Simulation summary

According to r²SCAN+rVV10 shifted to the HSE06 gap, RaPb2Se3 (Immm) has a refractive index at 589 nm for light polarized along a of 3.71, a n_b(589 nm) of 4.73 and a refractive index at 589 nm for light polarized along c of 3.68.
At the r²SCAN shifted to the HSE06 gap level, La2Ta2O7F2 (C2/m) shows a principal refractive index at 589 nm (axis nearly normal to the ab plane) of 1.96, a real part of the refractive index at 589 nm with the electric field 6° off the a axis of 2.01 and a n_b(589 nm) of 2.03.
At the r²SCAN+U shifted to the HSE06 gap level, MnAg2F6 (#147) shows a n_o(589 nm) of 2.06 and a refractive index at 589 nm for light polarized along c of 2.09.
At the r²SCAN shifted to the HSE06 gap level, NaLi2CoH6 (P-3m1) shows a n_o(589 nm) of 1.74 and a refractive index at 589 nm for light polarized along c of 1.68.
According to r²SCAN shifted to the HSE06 gap, GaNa2CsF6 (#146) has a n_o(589 nm) of 1.43 and a refractive index at 589 nm for light polarized along c of 1.42.
According to r²SCAN+rVV10 shifted to the HSE06 gap, Hg2SeBrCl (#12) has a n (λ = 589 nm, E at 30° to c) of 2.31, a real part of the refractive index at 589 nm with the electric field 51° off the a axis of 2.52 and a n_b(589 nm) of 2.74.
According to r²SCAN+rVV10 shifted to the HSE06 gap, rhombohedral yttrium oxide chloride has a n_o(589 nm) of 1.87 and a refractive index at 589 nm for light polarized along c of 1.85.
At the r²SCAN+U shifted to the HSE06 gap level, MnCa2F6 (#136) shows a n_o(589 nm) of 1.44 and a refractive index at 589 nm for light polarized along c of 1.46.
According to r²SCAN shifted to the HSE06 gap, CrTb3Se6 (#58) has a refractive index at 589 nm for light polarized along a of 3.35, a n_b(589 nm) of 3.46 and a refractive index at 589 nm for light polarized along c of 3.58.
At the r²SCAN shifted to the HSE06 gap level, Ba12Cl5F19 (#189) shows a n_o(589 nm) of 1.63 and a refractive index at 589 nm for light polarized along c of 1.64.
At the r²SCAN+rVV10 shifted to the HSE06 gap level, NaSbBr4 (#5) shows a real part of the refractive index at 589 nm with the electric field 23° off the a axis of 2.23, a n_b(589 nm) of 2.25 and a n (λ = 589 nm, E at 33° to c) of 2.35.
At the r²SCAN+rVV10 shifted to the HSE06 gap level, Ca2O2Cl2 (#12) shows a n (λ = 589 nm, E at 31° to c) of 1.65, a real part of the refractive index at 589 nm with the electric field 35° off the a axis of 1.69 and a n_b(589 nm) of 1.77.
According to r²SCAN+rVV10 shifted to the HSE06 gap, CePbK2S4 (#10) has a principal refractive index at 589 nm (axis nearly normal to the ab plane) of 2.38, a n_b(589 nm) of 2.87 and a real part of the refractive index at 589 nm with the electric field 5° off the a axis of 3.33.
According to r²SCAN shifted to the HSE06 gap, Cu2ErDyO2Se2 (#99) has a n_o(589 nm) of 2.82 and a refractive index at 589 nm for light polarized along c of 2.68.
At the r²SCAN+rVV10 shifted to the HSE06 gap level, YCmCl6 (#5) shows a RI (λ = 589 nm, ⊥ ab plane) of 1.74, a refractive index at 589 nm for light polarized along a of 1.77 and a n_b(589 nm) of 1.78.
According to r²SCAN shifted to the HSE06 gap, Np2CaBa3O9 (#12) has a real part of the refractive index at 589 nm with the electric field 15° off the a axis of 2.02, a n_b(589 nm) of 2.03 and a n (λ = 589 nm, E at 15° to c) of 2.04.